Si(100)-(2×1), with one Cl on each dimer atom, etch step (*Ge)2SiCl2 + HCl(g) → (*Ge)SiCl3 + *GeH (HCl breaking the Si-Ge back bond; once the site has reacted with 1 Cl2; Ge in place of two of the site's Si neighbours), 1.18 nm² cell
functional: transition-state theory on RPBE//r2SCAN+rVV10
remark: r2SCAN+rVV10 missed its lab check on barriers; a lower path may exist; includes the strain of a crowded layer
log10 r (r in s⁻¹ per free site) from the gas phase at 1 Torr, 25 °C: -36.4
log10 r (r in s⁻¹ per free site) from the gas phase at 1 Torr, 250 °C: -19.7
log10 r (r in s⁻¹ per free site) from the gas phase at 1 Torr, 600 °C: -10.7

NH2/NH-terminated β-Si3N4(0001) (6.0 NH2/nm², 6.0 NH/nm²), etch step (*N)2(*NH)SnF + H2O(g) → (*N)2SnF(OH)···*NH2 (H2O adding across the Sn-N back bond (to *NH); Sn in place of the reacting Si atom), cell area 1.50 nm²
functional: transition-state theory on rev-vdW-DF2//r2SCAN+rVV10
remark: r2SCAN+rVV10 missed its lab check on barriers
log₁₀ of the barrier-crossing rate (s⁻¹ per free site) from the gas phase at 25 °C and 1 Torr: -0.5
log₁₀ of the barrier-crossing rate (s⁻¹ per free site) from the gas phase at 250 °C and 1 Torr: 0.4
log₁₀ of the barrier-crossing rate (s⁻¹ per free site) from the gas phase at 600 °C and 1 Torr: 0.9
log10 of the rate constant in s⁻¹ for reaction from the adsorbed state at 25 °C: 5.1
log10 of the rate constant in s⁻¹ for reaction from the adsorbed state at 250 °C: 8.6
log10 of the rate constant in s⁻¹ for reaction from the adsorbed state at 600 °C: 10.5

H-terminated Ge(110) (one H per surface Ge atom), etch step (*Ge)(*GeH)2GeH + HF(g) → (*Ge)(*GeH)2GeF + H2(g) (HF replacing H), cell area 1.36 nm²
functional: transition-state theory on HSE06-D3(BJ)//r2SCAN+rVV10
remark: r2SCAN+rVV10 missed its lab check on barriers
log₁₀ of the barrier-crossing rate (s⁻¹ per free site) from the gas phase at 25 °C and 1 Torr: -20.1
log₁₀ of the barrier-crossing rate (s⁻¹ per free site) from the gas phase at 250 °C and 1 Torr: -10.0
log₁₀ of the barrier-crossing rate (s⁻¹ per free site) from the gas phase at 600 °C and 1 Torr: -4.5
log10 of the rate constant in s⁻¹ for reaction from the adsorbed state at 25 °C: -13.6

a-SiO2 surface, OH coverage 4.1 nm⁻², etch step (*O)2SiF(OH) + HCl(g) → (*O)SiClF(OH) + *OH (HCl breaking the Si-O back bond), initial Si site coordination: 1 F at 1.59 Å + 3 O at 1.59/1.61/1.63 Å, A_cell = 1.45 nm²
functional: transition-state theory on HSE06-D3(BJ)//r2SCAN+rVV10
remark: r2SCAN+rVV10 missed its lab check on barriers; one patch of a glass that a learned potential made; one site of one small amorphous model; the reference surface relaxed to a lower form; the surface is metastable, as it has a lower form
log10 r (r in s⁻¹ per free site) from the gas phase at 1 Torr, 25 °C: -14.5
log10 r (r in s⁻¹ per free site) from the gas phase at 1 Torr, 250 °C: -7.4
log10 r (r in s⁻¹ per free site) from the gas phase at 1 Torr, 600 °C: -3.5
log10 of the rate constant (s⁻¹) from the adsorbed state at 25 °C: -12.1
log10 of the rate constant (s⁻¹) from the adsorbed state at 250 °C: -1.7
log10 of the rate constant (s⁻¹) from the adsorbed state at 600 °C: 3.8

clean Si0.5Ge0.5(001)-2×1, strained to the lattice of Si (−2.0%), reaction GeH4(g) → GeH3* + H* (dissociative adsorption) at the two atoms of one dimer (bare Si and bare Si), 2.36 nm² cell
functional: transition-state theory on HSE06-D3(BJ)//r2SCAN+rVV10
remark: r2SCAN+rVV10 missed its lab check on barriers; one random arrangement of the alloy
log10 r (r in s⁻¹ per free site), from the gas phase at 1 Torr and 400 °C: 3.2
log10 r (r in s⁻¹ per free site), from the gas phase at 1 Torr and 600 °C: 3.1
log10 r (r in s⁻¹ per free site), from the gas phase at 1 Torr and 800 °C: 3.2
log10 r (r in s⁻¹ per free site), from the gas phase at 1 Torr and 1000 °C: 3.2
log10 of the rate constant in s⁻¹ from the adsorbed state at 400 °C: 8.2
log10 of the rate constant in s⁻¹ from the adsorbed state at 600 °C: 9.2